Computed values

According to DFT-PBEsol, a 2D form of MnSb2F12 (in-plane uniaxial ε = -0.75%, ⊥ shortest lattice translation) has an ionization potential of 7.85 eV.
At the DFT (LDA) level, a 2D form of InTe shows an ionization potential of 5.66 eV.